Calculated properties

trigonal lithium metaniobate, B$_{Li}$ center, 1 in 8 / DFT (PBEsol) / substitution energy: 2.7 eV
LaIr$_{2}$SiGe [I2$_{1}$2$_{1}$2$_{1}$, #24] / SOGGA / density of states within about 0.4 eV of the Fermi level: 0.545 states/eV per atom
Tl2SnTe5 [Fmmm], Bi substituting for Te (site 2 of 4), 1 in 20 / DFT (PBEsol) / lattice constant c: 15.06 Å / mean distance from the doped site to its 4 nearest neighbours: 3.059 Å / change in volume per atom: 0.689 %
triiron tetraoxide (Fe$_{3}$O$_{4}$) [I4$_{1}$/amd, #141], As$_{O}$ center, 1 in 16 / r2SCAN meta-GGA / substitution energy: 5.1 eV
Pt3NiO8 [R-3m], sheet, 2 layers / DFT (PBEsol) / hole mass (harmonic mean over directions): 4.870 m_e
MgTiTa [P4/nmm] / DFT (PBEsol) / density of states within about 0.2 eV of the Fermi level: 0.941 states/eV per atom
MnNi$_{2}$ [I4$_{1}$/amd, #141], (001) surface, 16.2 Å film / HSE06 hybrid DFT (remark: doubtful: it includes the strain energy of another functional's geometry) / surface energy: 1.3 J/m2
Sc2InSe [P63/mmc], Pb substituting for In, 1 in 8 / optPBE-vdW / density of states within about 0.4 eV of the Fermi level: 0.596 states/eV per atom
B1 aluminium nitride, Sb$_{Al}$ center, 1 in 27 / DFT (PBEsol) / calculated widest gap near the Fermi level: 2.409 eV / calculated gap between filled and empty levels: 2.409 eV [measured: undoped AlN (2H, P63mc): band gap = 6.2 eV (direct)]
TiGeO$_{4}$ [Cmmm, #65] / r2SCAN meta-GGA / volume: 10 Å³/atom
CsYMnBr$_{6}$ [P312, #149] / HSE06 hybrid DFT / lattice constant a: 7.168 Å / lattice constant c: 8.175 Å / density: 3.451 g/cm³ / mean distance to the nearest neighbour: 2.830 Å / shortest distance between two atoms: 2.715 Å
BeZnSe2, (010) film, about 8 Å thick ({110} on the underlying cubic axes) / HSE06 hybrid DFT / ionization potential: 6.2 eV
Ca3Mg8La [R3m], neutral Mg-on-La antisite, 48-atom cell / r2SCAN meta-GGA / mean outward shift of the defect site's first shell of neighbours: -0.035 Å / largest shift of a host atom: 0.083 Å
Ag2AlBSe4 [I-4], Br substituting for Se, 1 in 16 / WC / net spin moment of the cell: 0.928 μB / largest spin moment on one atom: 0.110 μB
Mg$_{3}$Hf$_{2}$ [R$\bar{3}$m, #166], Zr$_{Hf}$ center, 1 in 14 / rMS-RPBEl / density of states within about 0.4 eV of the Fermi level: 0.641 states/eV per atom
SrCaSn, thin film exposing the (110) face, about 11 Å thick, with Mg for the outermost Ca / r2SCAN meta-GGA / ionization potential: 3.5 eV